compound & space group & functional & remark & energy of mixing from WN and WP in the P-6m2 structure [meV/atom] \\
\hline
W6P5N & P-62m & vdW-DF2 & doubtful: it includes the strain energy of another functional's geometry & 93.72 \\